Relaxed structures from a DFT study of Hf on Al's site next to a vacancy of N in AlN (P63mc)

They can include metastable forms and reference structures, such as a clean host or a free molecule. Learned potentials proposed many of the starting structures, and made any amorphous part.

A periodic cell (Al79HfN79, net moment 2 μB), relaxed in HSE06:
159
Lattice="-12.4285 0 0 6.2142 -5.3817 9.9579 -1.5536 13.4542 0" pbc="T T T"
Al -12.434 1.79 0.002
Al -6.22 1.796 0.009
Al -1.555 4.481 0.005
Al -6.209 7.177 0.003
Al -3.104 7.178 0.002
Al -10.874 9.866 0.003
Al -7.764 9.867 0.004
Al -4.658 9.866 0.001
Al -1.553 9.867 0.003
Al -12.431 12.555 0.001
Al -3.109 12.555 0.001
N -10.879 -0.899 1.902
N -7.774 -0.919 1.887
N -4.658 -0.906 1.887
N -1.557 -0.897 1.902
N -9.341 1.793 1.893
N -6.243 1.808 1.935
N -3.102 1.794 1.886
N -0.009 1.792 1.902
N -10.876 4.482 1.899
N -7.777 4.496 1.893
N -4.644 4.499 1.886
N -1.554 4.485 1.902
N -9.323 7.178 1.897
N -6.21 7.177 1.903
N -3.101 7.183 1.901
N 0.001 7.174 1.893
N -10.879 9.861 1.901
N -7.766 9.865 1.902
N -4.66 9.868 1.903
N -1.554 9.869 1.902
Al -10.89 0.894 2.491
Al -7.81 0.866 2.451
Al -4.649 0.889 2.484
Al -1.561 0.897 2.491
Al -9.323 3.587 2.483
Al -6.207 3.637 2.451
Al -3.107 3.586 2.496
Al -0.002 3.588 2.488
Al -10.875 6.278 2.483
Al -7.771 6.289 2.487
Al -4.652 6.29 2.49
Al -1.55 6.28 2.488
Al -9.323 8.97 2.489
Al -6.214 8.972 2.492
Al -3.106 8.974 2.493
Al -0.003 8.965 2.487
Al -10.885 11.65 2.49
Al -7.767 11.66 2.496
Al -4.664 11.661 2.492
Al -1.56 11.661 2.493
N -7.873 0.819 4.346
N -6.195 3.713 4.346
N -9.35 -1.819 4.391
N -6.237 -1.837 4.393
N -3.128 -1.78 4.394
N -0.017 -1.788 4.394
N -1.583 0.904 4.392
N 1.523 0.895 4.39
N -9.314 3.583 4.387
N -3.078 3.626 4.392
N 0.006 3.589 4.389
N -7.774 6.296 4.388
N -4.644 6.311 4.389
N -1.547 6.292 4.39
N 1.552 6.276 4.387
N -9.333 8.961 4.39
N -6.215 8.969 4.392
N -3.11 8.985 4.393
N -0.01 8.967 4.39
Hf -6.05 1.697 4.821
Al -7.793 -0.951 4.977
Al -4.693 -0.88 4.99
Al -1.573 -0.888 4.986
Al 1.539 -0.9 4.98
Al -9.356 1.788 4.977
Al -3.143 1.811 4.99
Al -0.022 1.798 4.981
Al -7.777 4.512 4.977
Al -4.622 4.528 4.978
Al -1.533 4.501 4.983
Al 1.557 4.483 4.976
Al -9.328 7.176 4.978
Al -6.211 7.179 4.977
Al -3.096 7.195 4.981
Al 0.003 7.178 4.98
Al -7.775 9.842 4.985
Al -4.669 9.874 4.983
Al -1.558 9.873 4.981
Al 1.541 9.852 4.981
N -6.219 -3.601 6.884
N -3.105 -3.595 6.884
N -0.001 -3.587 6.884
N 3.104 -3.594 6.883
N -7.77 -0.906 6.878
N -4.659 -0.932 6.91
N -1.554 -0.897 6.888
N 1.552 -0.898 6.882
N -6.211 1.791 6.93
N -3.077 1.807 6.911
N 0.005 1.795 6.88
N 3.109 1.79 6.875
N -7.763 4.485 6.875
N -4.653 4.488 6.879
N -1.542 4.492 6.882
N 1.559 4.481 6.877
N -9.322 7.17 6.878
N -6.213 7.173 6.878
N -3.102 7.178 6.883
N 0.005 7.177 6.882
Al -6.218 -1.808 7.477
Al -3.103 -1.805 7.478
Al -0.001 -1.794 7.473
Al 3.104 -1.799 7.467
Al -7.775 0.887 7.478
Al -4.636 0.882 7.451
Al -1.541 0.899 7.479
Al 1.554 0.898 7.467
Al -6.209 3.598 7.479
Al -3.095 3.596 7.477
Al 0.005 3.588 7.471
Al 3.112 3.586 7.467
Al -7.767 6.28 7.469
Al -4.659 6.282 7.468
Al -1.548 6.281 7.468
Al 1.556 6.275 7.467
Al -6.216 8.966 7.47
Al -3.105 8.969 7.474
Al -0.004 8.969 7.473
Al 3.104 8.961 7.469
N -4.666 -4.488 9.369
N -1.555 -4.487 9.379
N 1.546 -4.483 9.377
N 4.658 -4.49 9.367
N -6.219 -1.8 9.376
N -3.103 -1.798 9.375
N 0.002 -1.794 9.379
N 3.109 -1.795 9.363
N -4.651 0.891 9.367
N -1.545 0.898 9.376
N 1.558 0.902 9.366
N 4.658 0.892 9.373
N -6.213 3.592 9.373
N -3.105 3.594 9.375
N 0.004 3.588 9.371
N 3.11 3.588 9.367
N -7.769 6.278 9.369
N -4.664 6.278 9.367
N -1.552 6.277 9.365
N 1.555 6.276 9.365
Al 3.108 -3.588 9.949
Al 1.563 -0.891 9.949
Al -6.207 1.789 9.946
Al -3.108 7.164 9.95
Al 0.001 7.171 9.95
Al -3.116 -3.589 9.954
Al -4.661 -0.899 9.953
Al -1.556 -0.893 9.956
Al -3.105 1.795 9.953

A periodic cell (Al79HfN79, charge -1, net moment 1 μB), relaxed in HSE06:
159
Lattice="-12.4285 0 0 6.2142 -5.3817 9.9579 -1.5536 13.4542 0" pbc="T T T"
Al -12.441 1.785 0.008
Al -9.328 1.787 0.001
Al -7.763 4.486 0.005
Al -1.562 4.477 0.011
Al -6.205 7.179 0.008
Al -3.102 7.178 0.003
Al -10.874 9.87 0.004
Al -7.761 9.875 0.01
Al -4.658 9.872 0.002
Al -1.552 9.868 0.002
Al -12.432 12.556 0.001
Al -3.112 12.556 0.001
N -10.881 -0.9 1.903
N -7.772 -0.919 1.882
N -4.656 -0.899 1.864
N -1.56 -0.896 1.901
N -9.349 1.789 1.894
N -6.277 1.827 1.881
N -3.1 1.796 1.857
N -0.015 1.786 1.907
N -10.878 4.481 1.892
N -7.776 4.5 1.898
N -4.644 4.5 1.882
N -1.563 4.481 1.908
N -9.321 7.183 1.89
N -6.206 7.183 1.907
N -3.103 7.186 1.902
N 0 7.173 1.885
N -10.88 9.865 1.902
N -7.762 9.877 1.908
N -4.66 9.876 1.904
N -1.556 9.871 1.902
Al -7.805 0.87 2.448
Al -10.895 0.894 2.494
Al -4.674 0.914 2.509
Al -1.58 0.901 2.497
Al -9.323 3.586 2.477
Al -6.206 3.628 2.452
Al -3.118 3.565 2.51
Al -0.005 3.586 2.483
Al -10.873 6.278 2.47
Al -7.77 6.291 2.483
Al -4.652 6.286 2.492
Al -1.551 6.277 2.483
Al -9.319 8.974 2.483
Al -6.213 8.979 2.495
Al -3.11 8.979 2.493
Al -0.004 8.963 2.48
Al -10.88 11.654 2.491
Al -7.752 11.683 2.511
Al -4.677 11.677 2.499
Al -1.565 11.665 2.494
N -7.878 0.812 4.34
N -6.19 3.72 4.345
N -9.347 -1.818 4.39
N -6.222 -1.822 4.405
N -3.135 -1.77 4.4
N -0.019 -1.785 4.394
N -1.596 0.905 4.397
N 1.518 0.897 4.392
N -9.314 3.583 4.383
N -3.081 3.608 4.405
N 0.005 3.588 4.387
N -7.773 6.298 4.385
N -4.643 6.308 4.391
N -1.548 6.288 4.386
N 1.554 6.275 4.379
N -9.329 8.965 4.386
N -6.213 8.971 4.394
N -3.113 8.988 4.391
N -0.011 8.966 4.383
Hf -6.026 1.681 4.793
Al -7.781 -0.946 4.98
Al -1.582 -0.883 4.989
Al 1.54 -0.897 4.976
Al -4.678 -0.803 5.045
Al -9.349 1.785 4.974
Al -3.206 1.758 5.029
Al -0.035 1.796 4.981
Al -7.769 4.506 4.973
Al -4.62 4.517 4.982
Al -1.542 4.49 4.982
Al 1.557 4.48 4.97
Al -9.326 7.177 4.97
Al -6.209 7.179 4.976
Al -3.096 7.193 4.976
Al 0.003 7.175 4.97
Al -7.769 9.857 4.985
Al -4.673 9.888 4.984
Al -1.559 9.875 4.975
Al 1.544 9.853 4.973
N -6.223 -3.61 6.884
N -3.101 -3.603 6.883
N -0.001 -3.587 6.876
N 3.105 -3.594 6.874
N -7.768 -0.908 6.882
N -1.554 -0.898 6.892
N 1.554 -0.897 6.876
N 0.013 1.794 6.882
N 3.109 1.789 6.874
N -7.763 4.489 6.874
N -4.65 4.49 6.886
N -1.535 4.498 6.882
N 1.561 4.48 6.872
N -9.322 7.168 6.87
N -6.212 7.173 6.878
N -3.1 7.175 6.877
N 0.007 7.178 6.871
N -4.656 -0.982 6.971
N -6.225 1.8 6.956
N -3.039 1.827 6.959
Al -4.636 0.879 7.368
Al -6.22 -1.819 7.492
Al -3.097 -1.817 7.496
Al 0 -1.791 7.466
Al 3.106 -1.798 7.461
Al -7.767 0.89 7.478
Al -1.532 0.9 7.493
Al 1.559 0.898 7.465
Al -6.209 3.59 7.477
Al -3.086 3.601 7.487
Al 0.005 3.587 7.47
Al 3.116 3.584 7.462
Al -7.767 6.279 7.466
Al -4.658 6.281 7.467
Al -1.545 6.282 7.463
Al 1.557 6.273 7.459
Al -6.216 8.968 7.469
Al -3.105 8.964 7.466
Al -0.003 8.97 7.462
Al 3.102 8.957 7.463
N -4.647 0.889 9.349
N -4.668 -4.488 9.37
N -1.559 -4.493 9.364
N 1.543 -4.481 9.356
N 4.656 -4.495 9.357
N -6.23 -1.807 9.391
N -3.09 -1.806 9.391
N 0.006 -1.788 9.364
N 3.105 -1.795 9.354
N -1.533 0.894 9.39
N 1.56 0.903 9.366
N 4.654 0.888 9.379
N -6.213 3.597 9.377
N -3.101 3.606 9.388
N 0.005 3.591 9.372
N 3.11 3.59 9.366
N -7.771 6.28 9.368
N -4.665 6.281 9.366
N -1.55 6.28 9.357
N 1.556 6.277 9.355
Al -0.011 -3.583 9.949
Al 3.104 -3.589 9.941
Al -4.66 -0.896 9.933
Al 1.564 -0.893 9.947
Al -6.198 1.783 9.925
Al -3.108 1.792 9.933
Al -3.104 7.165 9.948
Al 0.002 7.178 9.945
